{"formula": "tetragonal ordered Zn₀.₂Cd₀.₈Se", "sg": "#82", "xc": "r²SCAN-L", "energy of formation [eV/atom]": -0.72}
{"formula": "orthorhombic ordered Ag₂Al₀.₅Ga₀.₅", "sg": "#26", "xc": "rMS-RPBEl", "density of states within about 0.4 eV of the Fermi level [states/eV per atom]": 0.228}
{"formula": "orthorhombic Ba₄Mg₄AsP₃O₂", "sg": "#38", "case": "biaxial ε_∥ = -3%, (010) plane", "xc": "HSE06", "lattice constant a [Å]": 5.967, "lattice constant b [Å]": 6.173, "lattice constant c [Å]": 16.23, "density [g/cm³]": 4.701, "mean distance to the nearest neighbour [Å]": 2.497, "shortest distance from O to its first shell of neighbours [Å]": 2.146}
{"formula": "tetragonal CdTiGa₂", "sg": "#123", "xc": "r2SCAN", "volume [Å³/atom]": 16.7}
{"formula": "rhombohedral ordered Hg₀.₆Cd₀.₄Se", "sg": "#166", "xc": "r2SCAN", "volume [Å³/atom]": 23.6}
{"formula": "tetragonal MgLa₂Li₃Al₄", "sg": "#115", "case": "in the unit cell of MgLa₂Zn₃Al₄", "xc": "PET-OMAD-S (machine-learned potential)", "elastic constant C44 [GPa]": 33.27, "Poisson's ratio (Hill average)": 0.406, "longitudinal speed of sound in a polycrystal [km/s]": 4.393, "transverse speed of sound in a polycrystal [km/s]": 1.750, "elastic Debye temperature [K]": 216.8}
{"formula": "wadsleyite (Mg₂SiO₄)", "case": "under 20 GPa pressure", "xc": "EV93", "onset of strong absorption (10 per μm) [eV]": 7.663, "reflectance at 589 nm [%]": 6.500, "refractive index at 589 nm": 1.684, "extinction coefficient at 589 nm": 0.000, "refractive index at 193 nm": 1.895, "extinction coefficient at 193 nm": 0.032, "expt.": "Mg2SiO4 (beta, Imma) at ambient pressure: refractive index = 1.702 (mean index of birefringent phase)"}
{"formula": "hexagonal HfO", "sg": "#189", "xc": "r2SCAN", "lattice constant a [Å]": 5.208, "lattice constant c [Å]": 3.177, "density [g/cm³]": 12.98, "mean distance to the nearest neighbour [Å]": 2.161, "shortest distance from O to its first shell of neighbours [Å]": 2.122, "longest distance from O to its first shell of neighbours [Å]": 2.240}
{"formula": "rhombohedral Pb₂Zn₅S₅Se₂", "sg": "#160", "xc": "PET-OMat-S (machine-learned potential)", "energy of formation [eV/atom]": -0.61}
{"formula": "orthorhombic Zr₂Te", "sg": "#63", "xc": "r2SCAN", "remark": "doubtful: it includes the strain energy of another functional's geometry", "energy of formation [eV/atom]": -0.57}
{"formula": "tetragonal KGaGeO₄", "sg": "#82", "xc": "r2SCAN", "elastic constant C33 [GPa]": 51.22, "elastic constant C44 [GPa]": 17.20, "Poisson's ratio (Hill average)": 0.297, "longitudinal speed of sound in a polycrystal [km/s]": 4.643, "transverse speed of sound in a polycrystal [km/s]": 2.495, "elastic Debye temperature [K]": 328.4}
{"formula": "orthorhombic Fe₅CoPd₆", "sg": "#71", "xc": "PET-OMat-S (machine-learned potential)", "lowest optical phonon at the zone centre (negative if imaginary) [cm⁻¹]": 89.57}